Calculated properties

Within r2SCAN+D3(BJ), In₄TeSe₂S (Cm, No. 8) is found to have a formation energy from the elements of -0.6 eV/atom.

Within HSE06, the Ti-Ta-Mo compound TiTaMo₆ (Amm2, No. 38) is found to have a Debye temperature from elastic wave velocities of 403.4 K.